Computed values

- tetragonal AgAl5Ni4 (P4/mmm, tetragonal): MS-PBEl (remark: doubtful: it includes the strain energy of another functional's geometry) ΔE_f -0.59 eV per atom
- HfNiSi3 (Cmmm): DFT-r2SCAN ΔE_f -0.54 eV per atom
- cubic CuGaPtZn (F-43m, cubic): DFT-r2SCAN ΔE_f -0.37 eV per atom
- cubic H6Rb3Rh (Fm-3m, cubic): DFT (LDA) ΔE_f -0.46 eV per atom
- NbSnS2Se2 (P-3m1): mBEEF (remark: doubtful: it includes the strain energy of another functional's geometry) ΔE_f -0.55 eV per atom
- La2ZrO2 (I4/mmm): DFT-r2SCAN ΔE_f -1.95 eV per atom
- cubic RhRu7 (Fm-3m, cubic): MACE-MPA-0 (machine-learned potential) ΔE_f 0.11 eV per atom
- cubic AlFe4U (F-43m, cubic): DFT-r2SCAN (remark: doubtful) ΔE_f 0.02 eV per atom